Computed values

- Ce-doped monoclinic HfO2 (P21/c) with 6.25% of cation sites substituted, Hf30Ce2O64 SQS supercell, one configuration, matched to the polar phase's (111) plane at -1% biaxial strain, own lowest-energy orientation: DFT-PBEsol (remark: not checked against measurements; the monoclinic phase is strongly distorted) smallest pseudocubic lattice constant 5.053 angstrom, intermediate pseudocubic lattice parameter 5.173 angstrom, largest pseudocubic lattice parameter 5.376 angstrom
- Si-doped tetragonal ZrO2 (P42/nmc) with 6.25% of the cation sites substituted, Zr30Si2O64 SQS supercell, one configuration, matched to the polar phase's (001) plane at +2% biaxial strain, own lowest-energy orientation: r²SCAN+rVV10 (remark: not checked against measurements; the tetragonal cell is distorted, and is tetragonal only on average) smallest pseudocubic lattice constant 5.009 angstrom, intermediate pseudocubic lattice parameter 5.150 angstrom, largest pseudocubic lattice parameter 5.412 angstrom
- Nb,N-codoped t-Hf0.5Zr0.5O2 (P42/nmc) with 12.5% Nb on the cation sublattice and 6.25% N on the anion sublattice, cell and ions relaxed to zero stress, single Hf14Zr14Nb4O60N4 SQS cell: DFT-PBEsol (remark: not checked against measurements) smallest pseudocubic lattice constant 5.056 angstrom, intermediate pseudocubic lattice parameter 5.068 angstrom, largest pseudocubic lattice parameter 5.201 angstrom
- Hf0.5Zr0.5O2 with the monoclinic P21/c structure, Pb acceptors on 9.38% of the cation sublattice, O-site vacancies (4.69%) providing charge compensation, cell and ions relaxed to zero stress, single Zr15Hf14Pb3O61 SQS cell: r²SCAN+rVV10 (remark: not checked against measurements) smallest pseudocubic lattice constant 5.164 angstrom, intermediate pseudocubic lattice parameter 5.172 angstrom, largest pseudocubic lattice parameter 5.322 angstrom
- monoclinic (P21/c) ZrO2 with Sc on 12.5% of the cation sites and Ta on 12.5% of the cation sites, stress-free, one quasi-random Zr24Sc4Ta4O64 cell: DFT-HSE06 (remark: not checked against measurements) smallest pseudocubic lattice constant 5.118 angstrom, intermediate pseudocubic lattice parameter 5.167 angstrom, largest pseudocubic lattice parameter 5.297 angstrom
- tetragonal (P42/nmc) HfO2 with Gd on 6.25% of the cation sites and compensating vacancies on 1.56% of the O sites, clamped to the polar phase's (001) plane at -2% biaxial strain, in its own lowest orientation, one quasi-random Hf30Gd2O63 cell: DFT-r2SCAN (remark: not checked against measurements) smallest pseudocubic lattice constant 4.948 angstrom, intermediate pseudocubic lattice parameter 5.138 angstrom, largest pseudocubic lattice parameter 5.162 angstrom
- calcium-doped HfO2 in the polar Pca2_1 phase, Ca on 3.12% of cation sites with compensating V_O on 1.56% of O sites, Hf31CaO63 SQS supercell, one configuration, matched to the polar phase's (111) plane at +2% biaxial strain, own lowest-energy orientation: DFT (LDA) (remark: not checked against measurements) smallest pseudocubic lattice constant 5.024 angstrom, intermediate pseudocubic lattice parameter 5.047 angstrom, largest pseudocubic lattice parameter 5.227 angstrom
- Ce-alloyed polar Pca2₁ Hf0.5Zr0.5O2 with Ce on 6.25% of cation sites, Hf15Zr15Ce2O64 SQS supercell, one configuration, matched to the polar phase's (111) plane at -2% biaxial strain, own lowest-energy orientation: DFT-PBEsol (remark: not checked against measurements) smallest pseudocubic lattice constant 5.039 angstrom, intermediate pseudocubic lattice parameter 5.055 angstrom, largest pseudocubic lattice parameter 5.208 angstrom
- t-HfO2 (space group P42/nmc) co-doped with 6.25% Gd and 3.12% Si on cation sites plus 1.56% compensating V_O per O site, cell and ions relaxed to zero stress, single Hf29Gd2SiO63 SQS cell: r²SCAN+rVV10 (remark: not checked against measurements; the tetragonal cell is distorted, and is tetragonal only on average; the atoms moved further after the cell was relaxed, which leaves some stress) smallest pseudocubic lattice constant 5.075 angstrom, intermediate pseudocubic lattice parameter 5.075 angstrom, largest pseudocubic lattice parameter 5.148 angstrom
- m-phase HfO2 (P21/c), uncompensated V_O site fraction 4.69%, variable-cell relaxation to zero stress, Hf32O61 supercell: DFT (LDA) (remark: not checked against measurements) smallest pseudocubic lattice constant 5.038 angstrom, intermediate pseudocubic lattice parameter 5.144 angstrom, largest pseudocubic lattice parameter 5.184 angstrom
- Hf0.5Zr0.5O2 with the monoclinic P21/c structure, Yb acceptors on 18.8% of the cation sublattice, O-site vacancies (4.69%) providing charge compensation, cell and ions relaxed to zero stress, single Hf13Zr13Yb6O61 SQS cell: DFT (LDA) (remark: not checked against measurements; the monoclinic phase is strongly distorted) smallest pseudocubic lattice constant 5.132 angstrom, intermediate pseudocubic lattice parameter 5.143 angstrom, largest pseudocubic lattice parameter 5.264 angstrom
- tetragonal (P42/nmc) Hf0.5Zr0.5O2, clamped to the polar phase's (111) plane at 0% biaxial strain, in its own lowest orientation, one quasi-random Hf16Zr16O64 cell: DFT-PBEsol (remark: not checked against measurements) smallest pseudocubic lattice constant 5.055 angstrom, intermediate pseudocubic lattice parameter 5.056 angstrom, largest pseudocubic lattice parameter 5.184 angstrom